First-principles data

Crystal	Symmetry	Functional	Remark	Mixing energy relative to Na2TiWO6 and Ag2TiWO6 in the R3 structure [meV atom⁻¹]
NaAgTiWO6	R3, rhombohedral	HSEsol	doubtful: it includes the strain energy of another functional's geometry	0.155